Compound & Space group & Method & Energy of mixing from Pb4STe3 and Pb4SSe3 in the P4/mmm structure [meV/atom] \\
\hline
Pb4STeSe2 & P4/mmm & GFN1-xTB (tight binding) & 7.095 \\